According to HSE06 on r²SCAN+rVV10 geometries, AlN in the flat-layer P6_3/mmc-type hexagonal structure (planarity imposed), 20.8% of cation sites occupied by B (stress-free, one quasi-random Al38B10N48 cell) (remark: not checked against measurements) has a VBO vs. wurtzite phase, anion-site alignment of 0.98 eV and a conduction band minimum relative to that of the wurtzite phase, anion-aligned of -0.29 eV.

At the HSE06 on r²SCAN+rVV10 geometries level, zinc blende Al0.75Sc0.25N with P on 8.33% of the anion sites (stress-free, one quasi-random Al36Sc12P4N44 cell) (remark: not checked against measurements) shows a VBO vs. wurtzite phase, anion-site alignment of 0.05 eV and a conduction band minimum relative to that of the wurtzite phase, anion-aligned of -0.09 eV.

At the HSE06 on r²SCAN+rVV10 geometries level, zincblende ZnO with 8.33% Ca cation substitution (stress-free, one quasi-random Zn44Ca4O48 cell) (remark: not checked against measurements) shows a VBO vs. wurtzite phase, anion-site alignment of 0.04 eV and a conduction band minimum relative to that of the wurtzite phase, anion-aligned of -0.10 eV.

According to HSE06 on r²SCAN+rVV10 geometries, NaCl-type ZnO with Mg substituting 25% of the cations (stress-free, one quasi-random Zn36Mg12O48 cell) (remark: not checked against measurements) has a VBO vs. wurtzite phase, anion-site alignment of 0.28 eV and a conduction band minimum relative to that of the wurtzite phase, anion-aligned of 0.50 eV.